Computed values

Compound, Symmetry, System, Method, Result
hexagonal Ag1 C2 Sb1 Ti4, No. 187, -, DFT-r2SCAN, density 6.357 g/cm³; mean distance to the nearest neighbour 2.327 Å; lattice constant a 3.136 Å; lattice constant c 13.65 Å; mean distance from the Ag site to its 12 nearest neighbours 3.042 Å
SrCaO4, C2, +3% biaxial strain in the (001) plane, DFT (LDA), "energy relative to the unstrained cell 10.80 meV/atom; mean in-plane stress, positive in tension 4.231 GPa"